DFT results

LAK on r²SCAN geometries gives an O atom (bonded to 4 Zn; to 5 Zn without the defect; 2.78 Å from the defect) at interstitial H (charge -1; as a hydroxyl; nearest metals Ga at 2.4 Å, Zn at 2.5 Å, Ga at 2.7 Å, In at 2.9 Å and Zn at 3.0 Å) in underdense amorphous InGaZnO<sub>4</sub> of density 5.53 g/cm³ (remark: such values missed their lab check; a learned potential made the glass; metals trap two of the electrons, and in HSE06 such forms are almost never as stable as charge +1; includes a lasting rearrangement of the glass) a NQCC C_Q for ¹⁷O of -2.59 MHz.